Simulation summary

Crystal	Space group	Functional	Remark	ΔE_mix vs. Pm-3m BaZrO3 and Pm-3m BaTiO3 [meV/atom]
Ba2ZrTiO6	Fm-3m, #225	DFT-r2SCAN	doubtful: the cell and its end members may not have kept one structure	-3.538